{"compound": "In5GaN6", "space_group": "P-4m2", "method": "GGA-PBEsol", "theoretical band gap [eV]": 0.00}
{"compound": "ordered PbZr₀.₅Ti₀.₅O₃", "space_group": "P4mm", "system": "(001) plane strained biaxially by -2%", "method": "GGA-PBEsol", "theoretical band gap [eV]": 1.70}
{"compound": "ordered ZnSe₀.₅Te₀.₅", "space_group": "P3m1", "system": "(11-20) plane strained biaxially by -1.5%", "method": "HSE06", "theoretical band gap [eV]": 1.25, "expt.": "unstrained ZnSe0.5Te0.5 (alloy, F-43m): band gap = 2.3 eV"}
{"compound": "In3P2As", "space_group": "C222", "method": "HSE06", "theoretical band gap [eV]": 0.88}
{"compound": "InGa2AlO6", "space_group": "R3", "system": "+0.5% uniaxial strain along [1-100]", "method": "GGA-PBEsol", "theoretical band gap [eV]": 2.59}
{"compound": "GeY₂Sb₂Te₇", "space_group": "P3m1", "system": "(0001) plane strained biaxially by -1.5%", "method": "HSE06@PBE", "theoretical band gap [eV]": 0.79}
{"compound": "brookite TiO₂", "space_group": "Pbca", "method": "HSEsol", "theoretical band gap [eV]": 3.84, "expt.": "band gap = 3.2 eV (brookite, direct)"}
{"compound": "PbSnTe₃", "space_group": "R3m", "method": "rev-vdW-DF2", "theoretical band gap [eV]": 0.00}
{"compound": "BN", "space_group": "Fmm2", "system": "at 4 GPa", "method": "HSE06", "theoretical band gap [eV]": 4.11, "expt.": "BN (hexagonal, P63/mmc) at ambient pressure: band gap = 5.96 eV (indirect)"}
{"compound": "rock-salt CsCl", "space_group": "Fm-3m", "method": "GW (G0W0@LDA)", "theoretical band gap [eV]": 7.48, "expt.": "CsCl (Pm-3m): band gap = 8.2 eV"}
{"compound": "ordered Cd₀.₅Zn₀.₅S₀.₇₅Se₀.₂₅", "space_group": "P3m1", "system": "(0001) plane strained biaxially by -3%", "method": "PBE0@PBE", "theoretical band gap [eV]": 2.81}
{"compound": "Sr₃O₂Se", "space_group": "P-3m1", "method": "LAK", "theoretical band gap [eV]": 2.27}
{"compound": "AlYO₃", "space_group": "P3m1", "system": "(0001) plane strained biaxially by -1%", "method": "GW (G0W0@PBE)", "theoretical band gap [eV]": 4.61}
{"compound": "ScAl₃O₆", "space_group": "Cm", "system": "(100) plane strained biaxially by +3.6%", "method": "WC", "theoretical band gap [eV]": 3.94}
{"compound": "ordered In₀.₅Ga₀.₅P", "space_group": "P3m1", "method": "B3PW91", "theoretical band gap [eV]": 1.73, "expt.": "In0.5Ga0.5P (phase not stated): band gap = 1.83 eV (p-type)"}
{"compound": "NbSSe", "space_group": "P-6m2", "system": "+3% [0001] uniaxial strain", "method": "PBE+D3(BJ)", "theoretical band gap [eV]": 0.00}